Calculated properties

Crystal  Space group  Theory  Remark  Result
GaMoNbTi  P4mm, No. 99  r2SCAN  -  basal-plane ρ_e-ph at 300 K 32.78 μΩ·cm; 300 K lattice-scattering resistivity along c 34.21 μΩ·cm; e-ph coupling constant 0.291; electronic mean free path ℓ at 300 K 7.864 nm
FeLaBa2O6  Fm-3m, No. 225  PBEsol  not the ground state  bulk modulus B_0 138 GPa
GaCaN  P4/nmm, No. 129  PBEsol  -  ρλ figure of merit for c-axis transport 71.01 10⁻¹⁶ Ω m²
CaMg2Pd3  P4/mmm  PBEsol  -  atomic volume 17.2 Å^3/atom